Simulation summary

crystal, system, functional, remark, segregation energy from its most stable site in bulk Cu (negative if bound) [eV]
"fcc-Cu bicrystal with interstitial C at the asymmetric Σ27 (1 -4 1)/(-11 -4 5) interface, 35.4° misorientation", "MLFF-screened site, rank 10 out of 65 counting from the most stable, areal solute concentration 1.23 atoms/nm²", DFT-PBEsol, not checked against measurements, -0.79